{"compound": "WVSe4", "space_group": "P21/c", "system": "spins ferromagnetic", "method": "GGA-PBEsol", "lattice constant a [Å]": 6.583, "lattice constant b [Å]": 5.475, "lattice constant c [Å]": 7.073, "density [g/cm³]": 8.105, "mean distance to the nearest neighbour [Å]": 2.469, "β of the conventional cell [°]": 117.7}